DFT results

InGa2N3 in I-4m2, neutral Cu interstitial, under +2% of biaxial strain in the (001) plane (on the ordered crystal's own axes), 30-atom cell by PBE+D3(BJ) -> calculated largest Eg near the Fermi energy 0.329 eV, calculated HOMO-LUMO gap 0.000 eV
K2NaInP2 in C2/c by LAK -> calculated largest Eg near the Fermi energy 1.753 eV, calculated HOMO-LUMO gap 1.753 eV